Computed values

Within r²SCAN, CsRbGd2Se4 (space group P2/m) is found to have a highest spin moment of any atom of 7.024 μ_B and an energy of mixing ΔE_mix (reference states: RbGdSe₂ and CsGdSe₂, both in space group R3̄m) of 6.070 meV/atom.
the (112̄0) trigonal YIr₂O₆ surface (space group P3̄1m) (5.2 Å film) was studied in r²SCAN (remark: not the ground state), where its highest spin moment of any atom equals 0.649 μ_B.